{"compound": "Cu3 Mg1", "space_group": "No. 194", "method": "r2SCAN", "remark": "metallic, and in good metals electrons carry most of the heat", "B/G ratio": 2.85, "v_l [km/s]": 4.80, "v_t [km/s]": 2.35, "Debye-averaged speed of sound [km/s]": 2.64, "Debye temperature [K]": 334, "amorphous limit of the lattice thermal conductivity [W/m-K]": 0.96}